{"formula": "BaAg2Ge2", "sg": "I4/mmm", "xc": "r²SCAN", "mass density [g cm⁻³]": 7.20, "energy above the convex hull of competing phases [meV atom⁻¹]": 17, "energy of cohesion [eV per atom]": 3.47, "density of states at the Fermi level [per eV per atom]": 0.35}
{"formula": "FeGa7Mo8O32", "sg": "Fmm2", "xc": "r²SCAN+U", "mass density [g cm⁻³]": 5.92, "energy above the convex hull of competing phases [meV atom⁻¹]": 24}
{"formula": "Sr2La2O5", "sg": "Cmce", "xc": "r²SCAN", "mass density [g cm⁻³]": 6.17, "energy above the convex hull of competing phases [meV atom⁻¹]": 60, "energy of cohesion [eV per atom]": 6.16}
{"formula": "Tc2FeRh", "sg": "I-4m2", "xc": "r²SCAN", "mass density [g cm⁻³]": 10.85, "energy above the convex hull of competing phases [meV atom⁻¹]": 198, "energy of cohesion [eV per atom]": 5.62, "density of states at the Fermi level [per eV per atom]": 0.92}
{"formula": "Sr7PdRh8Te8O48", "sg": "C2", "xc": "r²SCAN", "mass density [g cm⁻³]": 5.58, "energy above the convex hull of competing phases [meV atom⁻¹]": 32, "energy of cohesion [eV per atom]": 4.49}
{"formula": "Fe5Ga2Si", "sg": "I4/mmm", "xc": "r²SCAN", "mass density [g cm⁻³]": 7.58, "energy above the convex hull of competing phases [meV atom⁻¹]": 46, "energy of cohesion [eV per atom]": 4.33, "density of states at the Fermi level [per eV per atom]": 0.54}
{"formula": "β-MoB", "sg": "Cmcm", "xc": "r²SCAN", "mass density [g cm⁻³]": 8.61, "energy above the convex hull of competing phases [meV atom⁻¹]": 12, "energy of cohesion [eV per atom]": 6.42, "density of states at the Fermi level [per eV per atom]": 0.43, "lab value": "density 8.4 g/cm³ (β)"}
{"formula": "RhBe8Sn3Si4As16", "sg": "I-4", "xc": "r²SCANh", "mass density [g cm⁻³]": 4.78, "energy above the convex hull of competing phases [meV atom⁻¹]": 89}